Calculated properties

r2SCAN meta-GGA gives the (100) face of tetragonal Nb$_4$Ba$_3$O$_{12}$ (space group P4/mmm) a work function φ of 2.4 eV.
r2SCAN meta-GGA predicts that the (113) face of tetragonal Al$_4$Cu$_{15}$Ge (space group P4/mmm) has a work function φ of 4.7 eV.